Simulation summary

| Crystal | Symmetry | Method | Result |
|---|---|---|---|
| Sn6AsTe3Se2 | C2/m | r²SCAN+rVV10 | n(Sn 5s) per atom summed over filled states 1.8; centre of gravity of the occupied Sn 5s states with respect to the Fermi energy -6.21 eV; n(Sn 5p) per atom summed over filled states 1.9; n(As 4s) per atom summed over filled states 1.7; centre of gravity of the occupied As 4s states with respect to the Fermi energy -10.70 eV; n(As 4p) per atom summed over filled states 3.6 |
| PdSnAs2 | C2/m | r2SCAN | n(As 4s) per atom summed over filled states 1.7; centre of gravity of the occupied As 4s states with respect to the Fermi energy -10.81 eV; n(As 4p) per atom summed over filled states 3.3; centre of gravity of the occupied As 4p states with respect to the Fermi energy -3.49 eV |
| Ni3CoSe2S2 | Cmm2 | r2SCAN | n(S 3p) per atom summed over filled states 4.6; centre of gravity of the occupied S 3p states with respect to the Fermi energy -4.84 eV |
| Ag2CdCl4 | I-42m | r²SCAN+rVV10 | n(Ag 4d) per atom summed over filled states 9.9; centroid of the occupied Ag 4d PDOS (E_VBM = 0) -1.77 eV; n(Cd 4d) per atom summed over filled states 10; centroid of the occupied Cd 4d PDOS (E_VBM = 0) -7.64 eV; n(Cl 3p) per atom summed over filled states 5.6; centroid of the occupied Cl 3p PDOS (E_VBM = 0) -2.68 eV |
| Mg6CrO8 | Fm-3m | r²SCAN+U | n(Cr 3d) per atom summed over filled states 3.9; centroid of the occupied Cr 3d PDOS (E_VBM = 0) -2.99 eV; n(O 2p) per atom summed over filled states 5.4; centroid of the occupied O 2p PDOS (E_VBM = 0) -2.68 eV |
| IrSbTe | P2_1/c | r2SCAN | n(Ir 5d) per atom summed over filled states 8.1; centroid of the occupied Ir 5d PDOS (E_VBM = 0) -3.34 eV; n(Sb 5s) per atom summed over filled states 1.7; centroid of the occupied Sb 5s PDOS (E_VBM = 0) -9.98 eV; n(Sb 5p) per atom summed over filled states 3.2; centroid of the occupied Sb 5p PDOS (E_VBM = 0) -3.93 eV |
| YFeC | Imma | r2SCAN | n(Y 4d) per atom summed over filled states 2.1; centre of gravity of the occupied Y 4d states with respect to the Fermi energy -2.36 eV; n(Fe 3d) per atom summed over filled states 6.6; centre of gravity of the occupied Fe 3d states with respect to the Fermi energy -2.84 eV; n(C 2p) per atom summed over filled states 3.4; centre of gravity of the occupied C 2p states with respect to the Fermi energy -3.98 eV |
| Sr7CaCo3Fe5O24 | Cm | r²SCAN+U | n(Co 3d) per atom summed over filled states 6.8; centre of gravity of the occupied Co 3d states with respect to the Fermi energy -5.09 eV; n(Fe 3d) per atom summed over filled states 5.6; centre of gravity of the occupied Fe 3d states with respect to the Fermi energy -5.90 eV; n(O 2p) per atom summed over filled states 5.1; centre of gravity of the occupied O 2p states with respect to the Fermi energy -2.62 eV |
| Ag2HgSeBr2 | Cmc2_1 | r²SCAN+rVV10 | n(Br 4p) per atom summed over filled states 5.6; centroid of the occupied Br 4p PDOS (E_VBM = 0) -2.62 eV |
| Zr4GeTe4 | C2/m | r²SCAN+rVV10 | n(Te 5s) per atom summed over filled states 1.7; centre of gravity of the occupied Te 5s states with respect to the Fermi energy -11.96 eV; n(Te 5p) per atom summed over filled states 4.4; centre of gravity of the occupied Te 5p states with respect to the Fermi energy -3.59 eV |
| Sr2Cu2CoO2S2 | I4/mmm | r2SCAN | n(Cu 3d) per atom summed over filled states 9.8; centroid of the occupied Cu 3d PDOS (E_VBM = 0) -2.06 eV; n(Co 3d) per atom summed over filled states 7.2; centroid of the occupied Co 3d PDOS (E_VBM = 0) -2.52 eV; n(O 2p) per atom summed over filled states 5.3; centroid of the occupied O 2p PDOS (E_VBM = 0) -3.77 eV |
| C8H12CuN6O6 | P-1 | r²SCAN+rVV10 | n(Cu 3d) per atom summed over filled states 9.3; centroid of the occupied Cu 3d PDOS (E_VBM = 0) -2.30 eV; n(C 2p) per atom summed over filled states 2.3; centroid of the occupied C 2p PDOS (E_VBM = 0) -5.88 eV; n(O 2p) per atom summed over filled states 4.5; centroid of the occupied O 2p PDOS (E_VBM = 0) -4.83 eV |
| FeNi3As2 | P-1 | r2SCAN | n(Fe 3d) per atom summed over filled states 6.8; centre of gravity of the occupied Fe 3d states with respect to the Fermi energy -2.88 eV; n(Ni 3d) per atom summed over filled states 8.9; centre of gravity of the occupied Ni 3d states with respect to the Fermi energy -2.05 eV; n(As 4s) per atom summed over filled states 1.7; centre of gravity of the occupied As 4s states with respect to the Fermi energy -12.38 eV |
| La4BiPTe2 | P2/m | r²SCAN+rVV10 | n(La 5d) per atom summed over filled states 2.1; n(La 4f) per atom summed over filled states 0.2; centre of gravity of the occupied La 4f states with respect to the Fermi energy -2.07 eV; n(Bi 6s) per atom summed over filled states 1.5; centre of gravity of the occupied Bi 6s states with respect to the Fermi energy -10.82 eV; n(Bi 6p) per atom summed over filled states 3.6 |
| Cd4OF6 | P42/nmc | r2SCAN | n(Cd 4d) per atom summed over filled states 10; centroid of the occupied Cd 4d PDOS (E_VBM = 0) -5.59 eV; n(O 2p) per atom summed over filled states 5.3; centroid of the occupied O 2p PDOS (E_VBM = 0) -0.89 eV; n(F 2p) per atom summed over filled states 5.8; centroid of the occupied F 2p PDOS (E_VBM = 0) -2.77 eV |
| Cs2U2S5 | Cmce | r²SCAN+rVV10 | n(Cs 5p) per atom summed over filled states 6.0; centroid of the occupied Cs 5p PDOS (E_VBM = 0) -8.82 eV; n(U 6d) per atom summed over filled states 2.3; n(U 5f) per atom summed over filled states 2.8; centroid of the occupied U 5f PDOS (E_VBM = 0) -0.76 eV; n(S 3p) per atom summed over filled states 4.6 |
| Tl2HfCl2F4 | C2/m | r²SCAN+rVV10 | n(Cl 3p) per atom summed over filled states 5.4; centroid of the occupied Cl 3p PDOS (E_VBM = 0) -1.82 eV; n(F 2p) per atom summed over filled states 5.6; centroid of the occupied F 2p PDOS (E_VBM = 0) -3.30 eV |
| NaBaAsF6 | P312 | r2SCAN | n(Ba 5p) per atom summed over filled states 5.9; centroid of the occupied Ba 5p PDOS (E_VBM = 0) -10.81 eV; n(As 4s) per atom summed over filled states 1.8; centroid of the occupied As 4s PDOS (E_VBM = 0) -7.05 eV; n(As 4p) per atom summed over filled states 1.2; centroid of the occupied As 4p PDOS (E_VBM = 0) -5.36 eV |
| Cs2RbAlCl6 | Fm-3m | r²SCAN+rVV10 | n(Cs 5p) per atom summed over filled states 6.0; centroid of the occupied Cs 5p PDOS (E_VBM = 0) -6.20 eV; n(Rb 4p) per atom summed over filled states 6.0; centroid of the occupied Rb 4p PDOS (E_VBM = 0) -8.60 eV; n(Al 3p) per atom summed over filled states 1.6; n(Cl 3p) per atom summed over filled states 5.6 |
| Ru2FeGa | P4/mmm | r2SCAN | n(Ga 4p) per atom summed over filled states 2.2; centre of gravity of the occupied Ga 4p states with respect to the Fermi energy -3.81 eV |
| C10H12F2O2S | P2_1 | r²SCAN+rVV10 | n(S 3p) per atom summed over filled states 2.8; centroid of the occupied S 3p PDOS (E_VBM = 0) -4.66 eV; n(F 2p) per atom summed over filled states 5.2; centroid of the occupied F 2p PDOS (E_VBM = 0) -5.51 eV |
| NiMnTeO6 | P4_2nm | r²SCAN+U | n(Te 5p) per atom summed over filled states 1.2; centroid of the occupied Te 5p PDOS (E_VBM = 0) -6.21 eV; n(O 2p) per atom summed over filled states 5.0; centroid of the occupied O 2p PDOS (E_VBM = 0) -3.34 eV |
| CoAlCr4S8 | F-43m | r2SCAN | n(Co 3d) per atom summed over filled states 7.6; centroid of the occupied Co 3d PDOS (E_VBM = 0) -1.90 eV; n(Al 3p) per atom summed over filled states 1.6; n(Cr 3d) per atom summed over filled states 4.7; centroid of the occupied Cr 3d PDOS (E_VBM = 0) -2.97 eV; n(S 3p) per atom summed over filled states 4.7 |
| cuspidine-type Nd4Ga2O9 | - | r2SCAN | n(Nd 5d) per atom summed over filled states 1.2; centroid of the occupied Nd 5d PDOS (E_VBM = 0) -1.89 eV; n(Ga 4s) per atom summed over filled states 0.5; centroid of the occupied Ga 4s PDOS (E_VBM = 0) -5.27 eV; n(Ga 4p) per atom summed over filled states 0.8; centroid of the occupied Ga 4p PDOS (E_VBM = 0) -2.72 eV |
| BaAuZn2Al | Imm2 | r2SCAN | n(Ba 5p) per atom summed over filled states 6.0; centre of gravity of the occupied Ba 5p states with respect to the Fermi energy -13.52 eV; n(Au 5d) per atom summed over filled states 9.7; centre of gravity of the occupied Au 5d states with respect to the Fermi energy -4.95 eV; n(Zn 3d) per atom summed over filled states 10; centre of gravity of the occupied Zn 3d states with respect to the Fermi energy -7.42 eV |
| LaPaN2Te | I4mm | r2SCAN | n(La 5d) per atom summed over filled states 1.6; centroid of the occupied La 5d PDOS (E_VBM = 0) -2.76 eV; n(La 4f) per atom summed over filled states 0.2; centroid of the occupied La 4f PDOS (E_VBM = 0) -1.75 eV; n(Pa 6d) per atom summed over filled states 2.2; centroid of the occupied Pa 6d PDOS (E_VBM = 0) -3.40 eV |
| TiVO4 | C2 | r²SCAN+U | n(Ti 3d) per atom summed over filled states 1.9; centroid of the occupied Ti 3d PDOS (E_VBM = 0) -4.79 eV; n(V 3d) per atom summed over filled states 2.9; centroid of the occupied V 3d PDOS (E_VBM = 0) -3.80 eV; n(O 2p) per atom summed over filled states 4.9; centroid of the occupied O 2p PDOS (E_VBM = 0) -3.99 eV |
| LaSnOTe2 | P4/nmm | r²SCAN+rVV10 | n(Te 5p) per atom summed over filled states 4.4; centre of gravity of the occupied Te 5p states with respect to the Fermi energy -2.11 eV |
| La2BiNF | I-4m2 | r2SCAN | n(Bi 6p) per atom summed over filled states 3.7; centre of gravity of the occupied Bi 6p states with respect to the Fermi energy -1.60 eV; n(N 2p) per atom summed over filled states 3.9; centre of gravity of the occupied N 2p states with respect to the Fermi energy -2.02 eV; n(F 2p) per atom summed over filled states 5.3; centre of gravity of the occupied F 2p states with respect to the Fermi energy -7.77 eV |
| NbSbO4 | Pnna | r2SCAN | n(Nb 4d) per atom summed over filled states 2.5; centroid of the occupied Nb 4d PDOS (E_VBM = 0) -4.06 eV; n(Sb 5s) per atom summed over filled states 1.6; centroid of the occupied Sb 5s PDOS (E_VBM = 0) -5.92 eV; n(Sb 5p) per atom summed over filled states 1.4; centroid of the occupied Sb 5p PDOS (E_VBM = 0) -3.67 eV |
| Ni9GaSn2 | P4/mmm | r2SCAN | n(Ni 3d) per atom summed over filled states 8.9; centre of gravity of the occupied Ni 3d states with respect to the Fermi energy -1.83 eV; n(Ga 4s) per atom summed over filled states 1.3; centre of gravity of the occupied Ga 4s states with respect to the Fermi energy -7.34 eV; n(Ga 4p) per atom summed over filled states 2.5; centre of gravity of the occupied Ga 4p states with respect to the Fermi energy -4.29 eV |
| C14H10Cl3NO4 | C2 | r²SCAN+rVV10 | n(C 2p) per atom summed over filled states 2.6; centroid of the occupied C 2p PDOS (E_VBM = 0) -5.01 eV; n(H 1s) per atom summed over filled states 0.6; centroid of the occupied H 1s PDOS (E_VBM = 0) -6.47 eV; n(O 2p) per atom summed over filled states 4.7; centroid of the occupied O 2p PDOS (E_VBM = 0) -3.55 eV |